DFT results

[PBEsol] CaGeSe2O8 (space group R-3m): E_f = -1.16 eV atom⁻¹
[r2SCAN+rVV10] CrFCl2 (space group Immm), under biaxial strain of +2% in the (001) plane, other dimensions fixed: m_h* (harmonic average over directions) = 2.044 m_0, max. atomic spin moment m_s = 2.923 μB, strain-induced change in total energy = 8.013 meV per atom, average in-plane stress (tensile positive) = 3.574 GPa
[vdW-DF-cx] Mn4Fe2InGa intermetallic (space group Pmmm), same cell size and shape as Mn4Fe2AlGa: density of states N(E) averaged over approximately E_F ± 0.2 eV = 0.817 states/eV per atom, spin polarisation in the vicinity of the Fermi level = 3.80 %, max. atomic spin moment m_s = 2.054 μB
[BEEF-vdW] Au6InSn2 intermetallic (space group C2/m), [100]–[010] shear strain: +1.5%: density of states N(E) averaged over approximately E_F ± 0.2 eV = 0.350 states/eV per atom
[rVV10] NbSnPtSe6 (niobium tin platinum selenide) (space group R3): computed bandgap = 0.00 eV
[rVV10] Bi3S4 (space group R-3m): E_f = -0.41 eV atom⁻¹
[PBEsol] Zr6O3N (space group R32), ordered, space group R32, 0% unlike pairs: cell volume per atom = 14.1 Å³ per atom
[SevenNet-l3i5 (machine-learned potential)] CrPdAu6 (space group C2/m): E_f = -0.04 eV atom⁻¹
[TASK] Y2LuHf3Ir6 intermetallic (space group Immm): density of states N(E) averaged over approximately E_F ± 0.4 eV = 0.546 states/eV per atom
[SevenNet-l3i5 (machine-learned potential)] TaPd intermetallic (space group P4/mmm): cell volume per atom = 16.5 Å³ per atom
[r2SCAN] WGe (tungsten germanide) (space group P4/nmm): elastic stiffness coefficient c13 = 142.1 GPa, elastic stiffness coefficient c33 = 333.4 GPa, elastic stiffness coefficient c44 = 182.9 GPa, Poisson's ratio (Voigt–Reuss–Hill average) = 0.221, longitudinal acoustic velocity (polycrystalline average) = 5.425 km/s, polycrystalline transverse sound velocity = 3.245 km/s
[PBEsol+DMFT] IrCo3 intermetallic (space group Imm2), +1.6% equibiaxial strain in (001): maximum dynamically screened moment of a d shell in the paramagnetic state = 0.694 μB, max. d-shell μ_inst = 1.619 μB, effective mass enhancement = 2.024
[PBEsol] Fe2PtCo2NiGa2 (space group P-4m2): density of states N(E) averaged over approximately E_F ± 0.2 eV = 0.579 states/eV per atom, spin polarisation in the vicinity of the Fermi level = -48.52 %, arithmetic mean of the Voigt and Reuss shear moduli = 81.72 GPa, Hill-averaged Young's modulus = 216.9 GPa, elastic stiffness coefficient c11 = 284.3 GPa, elastic stiffness coefficient c12 = 155.5 GPa
[MACE-MPA-0 (machine-learned potential)] CoPd4Ga5 intermetallic (space group P4/mmm): E_f = -0.51 eV atom⁻¹
[PBEsol] TiTaSi (titanium tantalum silicide) (space group I4/mmm): E_f = -0.57 eV atom⁻¹
[r2SCAN] BaCrO4 (barium chromium oxide) (space group I41/a), [100] axis strained uniaxially by -1%: electron effective mass = 3.30 m_0
[PBEsol+DMFT] LiHfRh4Zn2 intermetallic (space group P4/mmm): maximum dynamically screened moment of a d shell in the paramagnetic state = 0.045 μB, max. d-shell μ_inst = 1.116 μB, effective mass enhancement = 1.103
[HSE12s] Mg3La4Ge (magnesium lanthanum germanide) (space group P4/mmm), +1.5% equibiaxial strain in (110): computed bandgap = 0.00 eV
[HISS+SOC] CBrN (space group R3m): computed bandgap = 7.36 eV
[r2SCAN] AgTlVF6 (space group F-43m): spin polarisation in the vicinity of the Fermi level = 100 %, max. atomic spin moment m_s = 1.021 μB
[PBEsol] rhombohedral Ba2BiSbO6: m_h* (harmonic average over directions) = 0.853 m_0
[PBEsol] Ni4Pd3In3 intermetallic (space group P2/m), same cell size and shape as Ni4Cu3In3: density of states N(E) averaged over approximately E_F ± 0.2 eV = 0.649 states/eV per atom
[rev-vdW-DF2] Cd2Hg2STe3 (space group P3m1), -1% equibiaxial strain in (0001): cell volume per atom = 33.5 Å³ per atom
[HSE06] Ba2Cu6In intermetallic (space group P-3m1): density of states N(E) averaged over approximately E_F ± 0.2 eV = 0.391 states/eV per atom, elastic stiffness coefficient c11 = 46.32 GPa, elastic stiffness coefficient c12 = 46.99 GPa, elastic stiffness coefficient c13 = 39.57 GPa, elastic stiffness coefficient c33 = 64.39 GPa, elastic stiffness coefficient c44 = 25.26 GPa